2H-tungsten disulphide in P63/mmc, hexagonal, chlorine at the sulfur position (Cl_S) / the study of a defect (r2SCAN+rVV10, against HSE06's band edges) / defect formation energy at mid-gap under the most favorable growth conditions: 1.26 eV
CuIn3As2Se2 in P-4m2, interstitial Cu / the study of a defect (r2SCAN+rVV10, against HSE06's band edges) / defect formation energy at mid-gap under the most favorable growth conditions: 0.80 eV / energy to form the interstitial from its elemental reservoir at a mid-gap Fermi level: 0.80 eV
Cd4Te3Se in P-43m, Bi on Se's site / the study of a defect (r2SCAN+rVV10, against HSE06's band edges, with one trapped carrier's self-interaction removed) / defect formation energy at mid-gap under the most favorable growth conditions: 1.03 eV
RhBiTe in P213, cubic, hydrogen interstitial (H_i) / the study of a defect (r2SCAN+rVV10, against HSE06's band edges) / defect formation energy at mid-gap under the most favorable growth conditions: 0.97 eV
chalcopyrite magnesium germanium arsenide, lithium at the magnesium position (Li_Mg) / the study of a defect (r2SCAN, against HSE06's band edges) / defect formation energy at mid-gap under the most favorable growth conditions: 0.51 eV
PdSe2 in C2/c, interstitial Li / the study of a defect (r2SCAN, against HSE06's band edges) / defect formation energy at mid-gap under the most favorable growth conditions: 0.45 eV / energy to form the interstitial from its elemental reservoir at a mid-gap Fermi level: -1.60 eV
PbAgTlAs2S5 in P-1, triclinic, palladium at the arsenic position (Pd_As) / the study of a defect (r2SCAN+rVV10, against HSE06's band edges) / defect formation energy at mid-gap under the most favorable growth conditions: 1.40 eV
Sn2BeMgAs4 in I-4, tetragonal, sodium interstitial (Na_i) / the study of a defect (r2SCAN+rVV10, against HSE06's band edges) / defect formation energy at mid-gap under the most favorable growth conditions: 1.37 eV / energy to form the interstitial from its elemental reservoir at a mid-gap Fermi level: 0.31 eV